DFT results

compound, space group, method, cell volume per atom [A^3/atom]
monoclinic CdAs2, No. 14, r²SCAN+rVV10, 27.0
SbSiTe3, C2/m, HSE06+D3, 30.3